Calculated properties

Crystal; Space group; Functional; Remark; Energy given off on taking up solid Ni [eV per Ni atom]
hexagonal W6RuC7; P-6; r²SCAN; the crystal is unstable; 0.03